Simulation summary

compound	symmetry	case	functional	remark	result
TaTi3Si2Ge2	Pmmm	(100) in-plane biaxial strain of -4.5%	DFT (PBE)	-	total energy per atom referenced to zero strain 41.08 meV atom⁻¹; direction-averaged in-plane stress σ_ip (positive for tension) -9.113 GPa
NbMoCo6	P-6m2	under uniaxial strain of -1.2% in the [11-20] direction	PET-OMat-S (machine-learned potential)	-	total energy per atom referenced to zero strain 1.702 meV atom⁻¹; uniaxial stress (tension positive) -3.848 GPa
A-lanthanum oxide	-	strained +2.25% in shear between [1-100] and [11-20]	DFT (PBEsol)	-	total energy per atom referenced to zero strain 1.086 meV atom⁻¹; σ_shear 0.967 GPa
Hf2ZrS6	C2/m	(001) in-plane biaxial strain of +1%	PET-OMAD-S+D3(BJ) (machine-learned potential)	-	total energy per atom referenced to zero strain 1.879 meV atom⁻¹; direction-averaged in-plane stress σ_ip (positive for tension) 1.510 GPa
GaAlN2	P3m1	-2.25% uniaxial strain along [11-20]	DFT-LDA	-	total energy per atom referenced to zero strain 5.637 meV atom⁻¹; uniaxial stress (tension positive) -7.470 GPa
zinc-blende germanium carbide	F-43m	under uniaxial strain of +1.2% in the [111] direction	DFT (r2SCAN)	-	total energy per atom referenced to zero strain 2.372 meV atom⁻¹; uniaxial stress (tension positive) 5.274 GPa
aluminum arsenide	-	(110) in-plane biaxial strain of -3%	PET-OMAD-S (machine-learned potential)	-	total energy per atom referenced to zero strain 18.20 meV atom⁻¹; direction-averaged in-plane stress σ_ip (positive for tension) -4.299 GPa
Zn2InAl3O8	Cm	uniaxial ε_[100] = +2%, ε_⊥ = 0	PBEsol+D3(BJ)	-	total energy per atom referenced to zero strain 4.257 meV atom⁻¹; uniaxial stress (tension positive) 6.395 GPa
sodium orthothioborate	C2/c	strained +4.5% in shear between [001] and [010]	DFT-LDA	-	total energy per atom referenced to zero strain 1.487 meV atom⁻¹; σ_shear 0.561 GPa
NiZnSn2	P-3m1	-1% biaxial strain in the (0001) plane	SevenNet-l3i5 (machine-learned potential)	-	total energy per atom referenced to zero strain 1.345 meV atom⁻¹; direction-averaged in-plane stress σ_ip (positive for tension) -1.087 GPa
VAsO5	Pmn21	-1.5% biaxial strain in the (001) plane	PET-OMat-S+D3(BJ) (machine-learned potential)	-	total energy per atom referenced to zero strain 1.471 meV atom⁻¹; direction-averaged in-plane stress σ_ip (positive for tension) -1.141 GPa
Mg5In2	C2/m	+3% biaxial strain in the (100) plane, other dimensions held	PET-MAD-S 1.6 (machine-learned potential)	doubtful	total energy per atom referenced to zero strain 12.55 meV atom⁻¹; direction-averaged in-plane stress σ_ip (positive for tension) 2.734 GPa